- CuIn (space group P3m1): MACE-MPA-0 (machine-learned potential) volume per atom 19.1 A^3/atom
- tetragonal CaCdF4 (space group P4/mmm), (100) biaxial strain, ε = +0.8%: LDA (remark: doubtful) min. optical phonon freq. at Γ (imag. as negative) 143.6 1/cm
- monoclinic Mn2SnMoO7 (space group Cm), +2% biaxial strain parallel to (001), zero out-of-plane strain: LDA conduction-band effective mass 1.52 m₀
- scheelite ZrGeO4, (110) biaxial strain, ε = +1.2%: HSE06@PBE theoretical minimum vertical band gap 6.044 eV
- tetragonal TlAlAs2 (space group P4/mmm): PET-MAD-S 1.6 (machine-learned potential) (remark: without LO-TO splitting) ω_max(Γ) 249 1/cm
- WPdSi (space group Cm): revTPSS (remark: doubtful: it includes the strain energy of another functional's geometry) E_f -0.17 eV per atom
- trigonal Hf2ZrSSe5 (space group P3m1), +1.5% biaxial strain parallel to (0001), zero out-of-plane strain: PBE theoretical band gap 0.38 eV
- orthorhombic HfGeO4 (space group Pnc2): LAK conduction-band effective mass 0.54 m₀